Computed values

Within r²SCAN, Na₃Mn₂BiO₆ (sodium manganese bismuth oxide) in C2, No. 5 (biaxially strained by +1.5% in the (001) plane) is found to have a magnetic moment of 0.00 μ_B/atom.